First-principles data

At the PBEsol level, the band of the bend of SiH bonded to three Si (8 modes per cell) at the reacting site after the step Si-H* + Hf(MeCp)2Me(OMe) → Si-Hf(MeCp)2(OMe)* + CH4 on Si(100)-(2×1) with the dangling bond of each dimer atom saturated by H (cell covering 1.2 square nanometres) (remark: the product may have lower forms) shows a harmonic wavenumber (intensity-weighted mean) of 586 cm-1.
According to rev-vdW-DF2, the band of the bend of OH bonded to Hf and Si (one mode per cell) at the reacting site before the step O-HfBr3* + H2O → O-HfBr2(OH)* + HBr (earlier: HfBr4 binds at O-H and loses Br as HBr) on α-cristobalite SiO2(101) with 4.9 single silanols per nm² (1.6 nm² cell) (remark: such values missed their lab check in r2SCAN+rVV10) has a harmonic wavenumber of 1130 cm-1.